DFT results

When Co2AgCu (Cm) is calculated with PBEsol, the a-axis lattice constant is 8.394 Å, the lattice parameter b is 2.582 Å, the unit-cell edge length c is 4.619 Å, the calculated density is 9.744 g cm⁻³, the mean nearest-neighbour (NN) spacing is 2.463 Å and the conventional-cell β is 99.95 deg.

When tellurium replacing phosphorus (Te(P)) (next to 1 Al and 3 Ga) in AlGaNP (P3m1) (biaxially strained by -1% in the ordered crystal's own (0001) plane, 1 out of 8) is calculated with LDA, the a-axis lattice constant is 3.420 Å, the unit-cell edge length c is 11.62 Å, the average nearest-neighbor distance at the 4-coordinate dopant site is 2.556 Å and the atomic volume change ΔΩ/Ω0 is 1.934 %.

When aluminum replacing mercury (Al(Hg)) (next to 3 Se and 1 Te) in Hg5SSe2Te2 (Cm) (site fraction 1/15) is calculated with AM05, the calculated occupied-unoccupied gap is 0.000 eV.

We ran PBEsol on Ge5N8Si (F-43m) and found that its bulk modulus B is 257 GPa.